First-principles data

Task: estimate the PET-OMat-S (machine-learned potential) result for the (010) surface of ScInN2 (C2/m) (6.5 Å film).
Answer: specific surface energy 1.83 J/m2

Q: What does PBEsol give for CrB-type NiB(100) surface (8.7 Å slab)?
A: The specific surface energy is 2.71 J/m2.